DFT results

Task: estimate the LAK result for ordered PbGe0.5Si0.5 [C2/m, no. 12].
Answer: density of electronic states g(E) within roughly 0.2 eV on either side of the Fermi level 0.378 states/eV per atom

Task: estimate the r²SCAN+rVV10 result for Ca2FeMoSi2 [P-4m2, no. 115].
Answer: density of electronic states g(E) within roughly 0.2 eV on either side of the Fermi level 0.473 states/eV per atom, near-E_F spin polarization 40.33 % and highest spin magnetic moment among all atomic sites 2.582 Bohr magnetons

Task: estimate the r2SCAN result for PPbSeY [P4/mmm, no. 123] (on the lattice of YPbPS) (remark: doubtful).
Answer: density of electronic states g(E) within roughly 0.2 eV on either side of the Fermi level 0.037 states/eV per atom

Task: estimate the LDA (VWN) result for NbO4W [Cmmm, no. 65].
Answer: density of electronic states g(E) within roughly 0.2 eV on either side of the Fermi level 0.487 states/eV per atom

Task: estimate the PBEsol result for Ba2CuO6Te [I4/mmm, no. 139].
Answer: density of electronic states g(E) within roughly 0.2 eV on either side of the Fermi level 0.173 states/eV per atom, near-E_F spin polarization -60.21 % and highest spin magnetic moment among all atomic sites 0.600 Bohr magnetons

Task: estimate the PBE result for Al6CoNiRu [Imm2, no. 44].
Answer: density of electronic states g(E) within roughly 0.2 eV on either side of the Fermi level 0.555 states/eV per atom

Q: What does PBE give for Ag2PdSn [Fm-3m, no. 225]?
A: The density of electronic states g(E) within roughly 0.2 eV on either side of the Fermi level is 0.360 states/eV per atom, the Fermi-surface average of v_F is 8.966 10⁵ m/s, the Drude plasma energy ħω_p averaged over directions is 6.683 eV and the ρ × λ (directional average) is 10.62 10⁻¹⁶ Ω m².

Task: estimate the PBEsol result for VNiSi [F-43m] (+3% biaxial strain in the (111) plane).
Answer: density of electronic states g(E) within roughly 0.2 eV on either side of the Fermi level 1.338 states/eV per atom, Fermi-surface average of v_F 1.341 10⁵ m/s, near-E_F spin polarization 82.17 %, highest spin magnetic moment among all atomic sites 0.718 Bohr magnetons and mean biaxial stress (tension positive) 9.126 GPa

Task: estimate the PBEsol result for ZrZn3 [Pm-3m].
Answer: density of electronic states g(E) within roughly 0.2 eV on either side of the Fermi level 0.648 states/eV per atom, Fermi-surface average of v_F 4.343 10⁵ m/s, Hill-averaged shear modulus G_H 51.88 GPa, aggregate Young's modulus Y (VRH) 134.4 GPa, c11 146.2 GPa and c12 90.75 GPa

Task: estimate the PBEsol result for AlCu [P4/mmm, no. 123].
Answer: density of electronic states g(E) within roughly 0.2 eV on either side of the Fermi level 0.329 states/eV per atom and Fermi-surface average of v_F 9.479 10⁵ m/s

Q: What does PW91 give for CdCu2O4Sn [P-3m1, no. 164] (+0.75% biaxial strain in the (0001) plane)?
A: The density of electronic states g(E) within roughly 0.2 eV on either side of the Fermi level is 0.576 states/eV per atom and the highest spin magnetic moment among all atomic sites is 0.000 Bohr magnetons.

Task: estimate the PBE result for MoN2Ti [P3m1, no. 156].
Answer: density of electronic states g(E) within roughly 0.2 eV on either side of the Fermi level 0.443 states/eV per atom and Fermi-surface average of v_F 2.468 10⁵ m/s

Q: What does r2SCAN give for GeNi [F-43m, no. 216]?
A: The density of electronic states g(E) within roughly 0.2 eV on either side of the Fermi level is 0.504 states/eV per atom and the Fermi-surface average of v_F is 8.216 10⁵ m/s.

Task: estimate the optB86b-vdW result for Co2MnPd [P4mm, no. 99] (+3% uniaxial strain along [110]).
Answer: density of electronic states g(E) within roughly 0.2 eV on either side of the Fermi level 0.806 states/eV per atom, Fermi-surface average of v_F 2.718 10⁵ m/s, near-E_F spin polarization -54.77 % and highest spin magnetic moment among all atomic sites 3.475 Bohr magnetons

Q: What does PBEsol give for FeMnPd6 [P4/mmm, no. 123] (on the lattice of MnFeNi6)?
A: The density of electronic states g(E) within roughly 0.2 eV on either side of the Fermi level is 0.727 states/eV per atom, the near-E_F spin polarization is -2.84 % and the highest spin magnetic moment among all atomic sites is 3.223 Bohr magnetons.

Q: What does PBE give for LuMg6Sc [P-6m2, no. 187] (+5.4% shear strain between [11-20] and [0001])?
A: The density of electronic states g(E) within roughly 0.2 eV on either side of the Fermi level is 0.853 states/eV per atom.